| Compound | Space group | Method | 450 nm reflectance [%] | 550 nm reflectance [%] | 633 nm reflectance [%] | 650 nm reflectance [%] |
|---|---|---|---|---|---|---|
| YRh2Sb2 | P4/nmm | DFT-r2SCAN | 41 | 43 | 49 | 51 |
| Ca2CuAu7 | P-4m2 | DFT-r2SCAN | 44 | 51 | 56 | 57 |
| Sc3Au5 | P-62m | DFT-r2SCAN | 45 | 57 | 48 | 47 |
| Sc3Ru | Pnma | DFT-r2SCAN | 51 | 51 | 50 | 50 |
| TiCoPt2 | I4/mmm | DFT-r2SCAN | 61 | 59 | 57 | 57 |
| La2ScMg5 | I4/mmm | DFT-r2SCAN | 61 | 64 | 62 | 62 |
| Hf5Ru4Ag | P4/mmm | DFT-r2SCAN | 43 | 49 | 51 | 51 |
| HfPd6Pt | P4/mmm | DFT-r2SCAN | 59 | 59 | 55 | 54 |